Simulation summary

AM05 predicts that AuSb3O6 [P2/m] has a calculated band gap of 0.32 eV.
r2SCAN+rVV10 gives YLuTa2N4O2 [Fmm2] a calculated band gap of 1.27 eV.